Formula, Case, Functional, Remark, Result
gas-phase protolysis Ni(Me-amd)2 + HCOOH → Ni(Me-amd)(HCOO) + HMe-amd, "HMe-amd: N,N'-dimethylacetamidine, Me-amd: N,N'-dimethylacetamidinate", ωB97X-D3(BJ), -, Ni-N distance (reacting bond in the first reactant) 1.92 Å; Ni-N Mayer bond order (reacting bond in the first reactant) 1.21; Hirshfeld charge on the Ni in the first reactant 0.18 e; H-O distance (reacting bond in the second reactant) 0.97 Å; H-O Mayer bond order (reacting bond in the second reactant) 0.95
transition state of the gas-phase silylation Ni(Me-amd)2 + Si2H6 → Ni(Me-amd)(SiH3) + SiH3N(C(CH3)(NCH3))(CH3), "singlet path, step 2 of 2; Me-amd: N,N'-dimethylacetamidinate", ωB97X-D3(BJ), spin-contaminated, Ni-N distance (bond that the reaction breaks) 1.92 Å; Ni-N Mayer bond order (bond that the reaction breaks) 0.70; Si-Si distance (bond that the reaction breaks) 3.16 Å; Si-Si Mayer bond order (bond that the reaction breaks) 0.13; Ni-Si distance (bond that the reaction forms) 2.17 Å; Ni-Si Mayer bond order (bond that the reaction forms) 0.76
gas-phase protolysis Ni(Me-amd)2 + HI → Ni(Me-amd)I + HMe-amd, "HMe-amd: N,N'-dimethylacetamidine, Me-amd: N,N'-dimethylacetamidinate", ωB97X-D3(BJ), -, Ni-N distance (reacting bond in the first reactant) 1.92 Å; Ni-N Mayer bond order (reacting bond in the first reactant) 1.21; Hirshfeld charge on the Ni in the first reactant 0.18 e; H-I distance (reacting bond in the second reactant) 1.61 Å; H-I Mayer bond order (reacting bond in the second reactant) 0.99